DFT results

crystal & method & remark & acidity constant pK_a at 25 °C \\
\hline
H⁺ release on reaction of aqueous [GeF$_{2}$(OH)$_{3}$]⁻ with H$_{2}$O to form [GeF$_{2}$(OH)$_{4}$]²⁻ & LC-ωPBE-D3(BJ)/SMD//B3LYP-D4 with no outer waters and a literature proton hydration energy & the same calculation in ωB97M-V/SMD missed its lab check; the method's mean absolute error on like measurements is 4.1 log units & 20.4 \\
H⁺ release on reaction of aqueous [VO$_{2}$F$_{2}$]⁻ with H$_{2}$O to form [VO$_{2}$F$_{2}$(OH)]²⁻ & ωB97M-V/SMD//B3LYP-D4 with 12 explicit outer waters plus a DLPNO-CCSD(T) correction found without them & the same calculation in ωB97M-V/SMD missed its lab check; the method's mean absolute error on like measurements is 1.9 log units; a large T1 diagnostic & 8.0 \\